Computed values

Formula; Symmetry; Functional; Result
Zr5Ir6Zn; Immm; r2SCAN; "partial DOS of Zr 4d states at E_F per eV and Zr atom 0.77; partial DOS of Ir 5d states at E_F per eV and Ir atom 0.31; partial DOS of Zn 3d states at E_F per eV and Zn atom 0.008"
WNi2Si3; Pmc21, #26; r2SCAN; "partial DOS of W 5d states at E_F per eV and W atom 0.35; partial DOS of Ni 3d states at E_F per eV and Ni atom 0.21; partial DOS of Si 3p states at E_F per eV and Si atom 0.11"
AgPdCl2F4; P-1, #2; r2SCAN; "partial DOS of Ag 4d states at E_F per eV and Ag atom 0.49; partial DOS of Pd 4d states at E_F per eV and Pd atom 0.20; partial DOS of Cl 3p states at E_F per eV and Cl atom 0.56; partial DOS of F 2p states at E_F per eV and F atom 0.057"
LaRuSb2; P4/nmm, #129; r2SCAN+rVV10; "partial DOS of La 5d states at E_F per eV and La atom 0.52; partial DOS of La 4f states at E_F per eV and La atom 0.077; partial DOS of Ru 4d states at E_F per eV and Ru atom 0.50; partial DOS of Sb 5s states at E_F per eV and Sb atom 0.018; partial DOS of Sb 5p states at E_F per eV and Sb atom 0.24"
Cu5Ge2S7; C2, #5; r2SCAN; "partial DOS of Cu 3d states at E_F per eV and Cu atom 0.52; partial DOS of Ge 4s states at E_F per eV and Ge atom 0.009; partial DOS of Ge 4p states at E_F per eV and Ge atom 0.036; partial DOS of S 3p states at E_F per eV and S atom 0.38"
La5Sn3I; P63/mcm, #193; r2SCAN; "partial DOS of La 5d states at E_F per eV and La atom 0.60; partial DOS of La 4f states at E_F per eV and La atom 0.049; partial DOS of Sn 5s states at E_F per eV and Sn atom 0.003; partial DOS of Sn 5p states at E_F per eV and Sn atom 0.10; partial DOS of I 5p states at E_F per eV and I atom 0.020"
Cu3Cr4S8; R3m, #160; r2SCAN; "partial DOS of Cu 3d states at E_F per eV and Cu atom 0.45; partial DOS of Cr 3d states at E_F per eV and Cr atom 0.26; partial DOS of S 3p states at E_F per eV and S atom 0.33"
SrIn2Sn2; P-3m1, #164; r2SCAN; "partial DOS of Sr 4d states at E_F per eV and Sr atom 0.11; partial DOS of In 5s states at E_F per eV and In atom 0.091; partial DOS of In 5p states at E_F per eV and In atom 0.087; partial DOS of Sn 5s states at E_F per eV and Sn atom 0.021; partial DOS of Sn 5p states at E_F per eV and Sn atom 0.19"
Sn2Se2S; Immm, #71; r2SCAN+rVV10; "partial DOS of Sn 5s states at E_F per eV and Sn atom 0.25; partial DOS of Sn 5p states at E_F per eV and Sn atom 0.094; partial DOS of Se 4p states at E_F per eV and Se atom 0.33; partial DOS of S 3p states at E_F per eV and S atom 0.26"
LaTh3Bi4; Cmmm, #65; r2SCAN+rVV10; "partial DOS of La 5d states at E_F per eV and La atom 0.64; partial DOS of La 4f states at E_F per eV and La atom 0.14; partial DOS of Th 6d states at E_F per eV and Th atom 0.83; partial DOS of Th 5f states at E_F per eV and Th atom 0.45; partial DOS of Bi 6s states at E_F per eV and Bi atom 0.005; partial DOS of Bi 6p states at E_F per eV and Bi atom 0.090"
B20 rhodium germanide; P213, #198; r2SCAN; "partial DOS of Rh 4d states at E_F per eV and Rh atom 0.21; partial DOS of Ge 4s states at E_F per eV and Ge atom 0.016; partial DOS of Ge 4p states at E_F per eV and Ge atom 0.067"
YbMgF4; C2/c, #15; r2SCAN; "partial DOS of Yb 5d states at E_F per eV and Yb atom 0.003; partial DOS of Yb 4f states at E_F per eV and Yb atom 1.49; partial DOS of F 2p states at E_F per eV and F atom 0.002"
Heusler Ni2ZrIn; Fm-3m, #225; r2SCAN; "partial DOS of Ni 3d states at E_F per eV and Ni atom 0.84; partial DOS of Zr 4d states at E_F per eV and Zr atom 0.91; partial DOS of In 5s states at E_F per eV and In atom 0.023; partial DOS of In 5p states at E_F per eV and In atom 0.40"
Ta2RhB2; P4/mbm, #127; r2SCAN; "partial DOS of Ta 5d states at E_F per eV and Ta atom 0.75; partial DOS of Rh 4d states at E_F per eV and Rh atom 0.68; partial DOS of B 2p states at E_F per eV and B atom 0.085"
SmCr4Al8; I4/mmm; r2SCAN; "partial DOS of Sm 5d states at E_F per eV and Sm atom 0.41; partial DOS of Cr 3d states at E_F per eV and Cr atom 0.39; partial DOS of Al 3p states at E_F per eV and Al atom 0.14"
Hf2V3Pt; R-3m, #166; r2SCAN; "partial DOS of Hf 5d states at E_F per eV and Hf atom 0.39; partial DOS of V 3d states at E_F per eV and V atom 1.13; partial DOS of Pt 5d states at E_F per eV and Pt atom 0.29"
Zr2CoSi2; C2/m; r2SCAN; "partial DOS of Zr 4d states at E_F per eV and Zr atom 0.52; partial DOS of Co 3d states at E_F per eV and Co atom 0.51; partial DOS of Si 3p states at E_F per eV and Si atom 0.10"
Zr2Ti3Si4; P21/c; r2SCAN; "partial DOS of Zr 4d states at E_F per eV and Zr atom 0.69; partial DOS of Ti 3d states at E_F per eV and Ti atom 0.98; partial DOS of Si 3p states at E_F per eV and Si atom 0.092"
La6NiIr2Pt; R3, #146; r2SCAN; "partial DOS of La 5d states at E_F per eV and La atom 0.74; partial DOS of La 4f states at E_F per eV and La atom 0.078; partial DOS of Ni 3d states at E_F per eV and Ni atom 0.24; partial DOS of Ir 5d states at E_F per eV and Ir atom 0.16; partial DOS of Pt 5d states at E_F per eV and Pt atom 0.10"
Ba2SrPd4Sb3; P-4m2, #115; r2SCAN+rVV10; "partial DOS of Ba 5d states at E_F per eV and Ba atom 0.42; partial DOS of Sr 4d states at E_F per eV and Sr atom 0.19; partial DOS of Pd 4d states at E_F per eV and Pd atom 0.30; partial DOS of Sb 5s states at E_F per eV and Sb atom 0.038; partial DOS of Sb 5p states at E_F per eV and Sb atom 0.53"
Y2RuAuC; P4/mmm, #123; r2SCAN; "partial DOS of Y 4d states at E_F per eV and Y atom 0.47; partial DOS of Ru 4d states at E_F per eV and Ru atom 0.59; partial DOS of Au 5d states at E_F per eV and Au atom 0.097; partial DOS of C 2p states at E_F per eV and C atom 0.18"
Zr4FeZn3; P4/mmm; r2SCAN; "partial DOS of Zr 4d states at E_F per eV and Zr atom 0.64; partial DOS of Fe 3d states at E_F per eV and Fe atom 0.52; partial DOS of Zn 3d states at E_F per eV and Zn atom 0.009"
Ag6ScF12; R-3, #148; r2SCAN; "partial DOS of Ag 4d states at E_F per eV and Ag atom 0.74; partial DOS of Sc 3d states at E_F per eV and Sc atom 0.023; partial DOS of F 2p states at E_F per eV and F atom 0.16"
Ba2Pd3AuGe4; P-4m2, #115; r2SCAN; "partial DOS of Ba 5d states at E_F per eV and Ba atom 0.50; partial DOS of Pd 4d states at E_F per eV and Pd atom 0.28; partial DOS of Au 5d states at E_F per eV and Au atom 0.16; partial DOS of Ge 4s states at E_F per eV and Ge atom 0.042; partial DOS of Ge 4p states at E_F per eV and Ge atom 0.62"
Pa2O4F; R-3m, #166; r2SCAN; "partial DOS of Pa 6d states at E_F per eV and Pa atom 0.044; partial DOS of Pa 5f states at E_F per eV and Pa atom 1.27; partial DOS of O 2p states at E_F per eV and O atom 0.017; partial DOS of F 2p states at E_F per eV and F atom 0.009"
Hf2Pd2Al; P4/mbm, #127; r2SCAN; "partial DOS of Hf 5d states at E_F per eV and Hf atom 0.75; partial DOS of Pd 4d states at E_F per eV and Pd atom 0.14; partial DOS of Al 3p states at E_F per eV and Al atom 0.33"
CaRuGa2; Pnma, #62; r2SCAN; "partial DOS of Ca 3d states at E_F per eV and Ca atom 0.30; partial DOS of Ru 4d states at E_F per eV and Ru atom 0.72; partial DOS of Ga 4s states at E_F per eV and Ga atom 0.031; partial DOS of Ga 4p states at E_F per eV and Ga atom 0.36"
Hf4Pd2In5; P2/m; r2SCAN; "partial DOS of Hf 5d states at E_F per eV and Hf atom 0.86; partial DOS of Pd 4d states at E_F per eV and Pd atom 0.24; partial DOS of In 5s states at E_F per eV and In atom 0.037; partial DOS of In 5p states at E_F per eV and In atom 0.20"
Sr4Ta3VO12; Im-3m, #229; r2SCAN+U; "partial DOS of Sr 4d states at E_F per eV and Sr atom 0.031; partial DOS of Ta 5d states at E_F per eV and Ta atom 0.64; partial DOS of V 3d states at E_F per eV and V atom 0.087; partial DOS of O 2p states at E_F per eV and O atom 0.032"
Sr2Pd4CuGe3; P-4m2, #115; r2SCAN; "partial DOS of Sr 4d states at E_F per eV and Sr atom 0.41; partial DOS of Pd 4d states at E_F per eV and Pd atom 0.29; partial DOS of Cu 3d states at E_F per eV and Cu atom 0.13; partial DOS of Ge 4s states at E_F per eV and Ge atom 0.045; partial DOS of Ge 4p states at E_F per eV and Ge atom 0.65"
CaLaInAl; F-43m, #216; r2SCAN; "partial DOS of Ca 3d states at E_F per eV and Ca atom 0.44; partial DOS of La 5d states at E_F per eV and La atom 0.70; partial DOS of La 4f states at E_F per eV and La atom 0.14; partial DOS of In 5s states at E_F per eV and In atom 0.045; partial DOS of In 5p states at E_F per eV and In atom 0.41; partial DOS of Al 3p states at E_F per eV and Al atom 0.50"
Zr2PtCu; P21/m, #11; r2SCAN; "partial DOS of Zr 4d states at E_F per eV and Zr atom 0.97; partial DOS of Pt 5d states at E_F per eV and Pt atom 0.14; partial DOS of Cu 3d states at E_F per eV and Cu atom 0.16"